crystal; space group; functional; resistivity times mean free path along worst axis [×10⁻¹⁶ Ω m²]; spin polarisation of current [%]
Zn₈Cr; No. 139; r2SCAN meta-GGA; 12.3; 12